First-principles data

- ZnMo3 [Pm-3n, No. 223]: anisotropic Eliashberg theory in PBEsol superconducting critical temperature Tc (anisotropic Migdal–Eliashberg) 6.1 K
- KGe5P7 [Pmc2_1, No. 26]: r²SCAN clamped-ion dielectric permittivity ε(∞) 6.90